DFT (PBEsol) gives a neutral C vacancy defect (site 1 of 2) in Ti4C3O in No. 65 (periodic cell with 32 atoms) a density of states within about 0.4 eV of the Fermi energy of 0.347 states/eV per atom.
DFT-LDA predicts that FeCuSb2Te2 in No. 26 (remark: not the ground state; doubtful: it includes the strain energy of another functional's geometry) has an enthalpy of formation of 0.18 eV per atom.
BEEF-vdW predicts that Cu4ZnHgGe2Se6Te2 in No. 38 (remark: doubtful: it includes the strain energy of another functional's geometry) has an enthalpy of formation of -0.21 eV per atom.
HSE06 hybrid DFT gives ScAgCrWO8 in I-4m2 a lattice constant a of 7.171 Å, a unit-cell edge length c of 6.232 Å, a D_calc of 5.353 g/cm3, a mean nearest-neighbor separation of 1.809 Å, a mean separation ⟨d⟩ between chromium and its 4 closest neighbors of 1.640 Å and a mean separation ⟨d⟩ between tungsten and its 4 closest neighbors of 1.779 Å.
PBEsol+DMFT gives a Cu-for-Ni substitution in La2NiPtO6 in No. 12 (1 out of 4) (remark: not the ground state) a largest long-lived d-shell local moment in the paramagnetic state of 1.807 Bohr magnetons and a largest instantaneous d-shell magnetic moment of 1.867 Bohr magnetons.
SevenNet-0 (machine-learned potential) predicts that a Li-for-Ga substitution (site 3 of 3) in Y2Au3Ga4Al in No. 21 (1 out of 12) has a substitution energy of 0.19 eV.
r2SCAN meta-GGA predicts that a N-for-O substitution in Ag2PdO2 in No. 71 (N doping level: 12.5%) has a lattice constant a of 3.020 Å, a lattice parameter b of 4.511 Å, a unit-cell edge length c of 9.963 Å, an average distance from the dopant site to its 4 nearest neighbors of 2.096 Å and a volumetric strain based on volume per atom of -0.523 %.
DFT (PBEsol) gives a Sb-for-Ge substitution in GeSi7 in No. 166 (in-plane biaxial strain of +0.8%, (0001) orientation (pseudocubic {111}), 1-in-4 substitution) a lattice constant a of 4.953 Å, a unit-cell edge length c of 25.22 Å, an average distance from the dopant site to its 6 nearest neighbors of 2.708 Å and a volumetric strain based on volume per atom of 1.699 %.
DFT-LDA gives Pd5Ni in No. 12 a magnetic moment of 0.40 μ_B/atom.
r2SCAN meta-GGA predicts that MnFe14Co in No. 65 has a density of states within about 0.4 eV of the Fermi energy of 0.697 states/eV per atom, a spin polarisation of the electronic states near the Fermi level of -56.87 % and a largest local magnetic moment (spin contribution) of 3.362 Bohr magnetons.
HSE06 hybrid DFT predicts that a two-dimensional crystal of InGe6Te8 in No. 148 (2-layer) has a density of states within about 0.2 eV of the Fermi energy of 0.428 states/eV per atom.
r2SCAN meta-GGA predicts that Hf5MnRh4 in No. 123 (remark: doubtful) has a density of states within about 0.2 eV of the Fermi energy of 0.727 states/eV per atom.
r2SCAN meta-GGA predicts that Cd5SSe4(100) in No. 71 (d_slab = 3.9 Å) has a conduction band minimum below the vacuum level of 3.92 eV.
r2SCAN+rVV10 predicts that Cs3SbTe3 in No. 160 has a directionally averaged hole effective mass (harmonic mean) of 1.203 m_e.
r2SCAN meta-GGA predicts that a two-dimensional crystal of cobalt(III) chloride in No. 148 (1 layer thick) has a conduction band minimum below the vacuum level of 5.35 eV.
r2SCAN meta-GGA gives BaSrPt in No. 216 a V/N of 35.8 Å3/atom.
SG4 gives YNi2Zn(001) in No. 51 (d_slab = 6.5 Å) a density of states within about 0.2 eV of the Fermi energy of 0.629 states/eV per atom.
DFT (PBEsol) predicts that Zr substituting for Hf in HfRu2FeC in P2/m (1 in 6) has a substitution energy of 0.13 eV.
PBEsol+D3(BJ) predicts that Ba4Bi2O(100) in No. 107 (d_slab = 10.4 Å) (remark: doubtful: the cells may differ in a second way, such as a distortion that only some of them made, so their differences needn't come from the stated change) has a computed bandgap energy of 0.69 eV.
r2SCAN+SOC gives LaYIrGa(010) in No. 38 (d_slab = 8.3 Å) a density of states within about 0.2 eV of the Fermi energy of 0.870 states/eV per atom.
DFT (PBEsol) predicts that Sc substituting for Ca (site 3 of 3) in Ca5Ga2N4 in P21/c (1 in 20) (remark: doubtful: the moment doesn't fit the electron count, so bands are partly filled on this k-mesh) has a net μ_spin per cell of 1.341 Bohr magnetons and a largest local magnetic moment (spin contribution) of 0.044 Bohr magnetons.
r2SCAN meta-GGA predicts that an Au-for-Pt substitution in Pt2PdSi4 in No. 166 (1 out of 8) has a density of states within about 0.4 eV of the Fermi energy of 0.291 states/eV per atom.
r2SCAN-L predicts that ZrIr2Pd in No. 123 has a density of states within about 0.4 eV of the Fermi energy of 0.710 states/eV per atom.
HSE03 gives Ir4Ni5 in No. 139 a density of states within about 0.2 eV of the Fermi energy of 1.035 states/eV per atom.